tetragonal Ga$_2$ZnPdCa in I$\bar{4}$m2, No. 119 | optB88-vdW | DOS within ~0.2 eV of E$_F$ 0.468 states/eV per atom
tetragonal SnCd$_3$Se$_4$ in I$\bar{4}$2m, No. 121, +2% [100] uniaxial strain | HSE06 hybrid DFT | computed E$_g$ 1.6 eV
tetragonal NiVBaAs$_2$ in I$\bar{4}$m2, No. 119, with the lattice vectors of BaVNiP$_2$ | DFT (PBEsol) (remark: without LO-TO splitting) | top zone-centre optical mode 346 1/cm
orthorhombic AuPdAgLa in Pmmm, No. 47, with the lattice vectors of LaRhPdAu | TPSS | DOS within ~0.2 eV of E$_F$ 0.737 states/eV per atom | Fermi velocity averaged over the Fermi surface 3.928 10⁵ m/s
trigonal Cd$_2$Ba$_2$O$_2$SeTe in P3m1, No. 156 | DFT (PBEsol) | electron band mass 0.20 m_0
triclinic InAl$_3$N$_2$PAs in P1, No. 1 | r2SCAN meta-GGA | mean atomic volume 16 A^3/atom
orthorhombic AuAgY$_2$Ca$_2$Te$_6$ in Amm2, No. 38, (001) plane strained biaxially by +2%, remaining dimensions unchanged | DFT (PBEsol) (remark: without LO-TO splitting) | top zone-centre optical mode 172 1/cm
cubic AlIrV$_6$ in Pm$\bar{3}$, No. 200 | r2SCAN meta-GGA | DOS within ~0.2 eV of E$_F$ 0.863 states/eV per atom
rhombohedral GaZn$_3$ScO$_6$ in R3m, No. 160 | MACE-MPA-0 (machine-learned potential) | softest optical mode frequency at q = 0 (negative if unstable) 55.15 1/cm
Sc5YN6 in P2/m | r²SCAN0 | computed E$_g$ 1.9 eV
AlPdGa in P-6m2 | DFT (PBEsol) (remark: without LO-TO splitting) | top zone-centre optical mode 229 1/cm
Au8Mn3Cu in C2/m | DFT (PBEsol) | DOS within ~0.4 eV of E$_F$ 0.412 states/eV per atom | DOS spin polarization near E$_F$ -24.41 % | highest zone-center phonon frequency of the computed cell 217.2 1/cm | maximum local spin moment 3.884 Bohr magnetons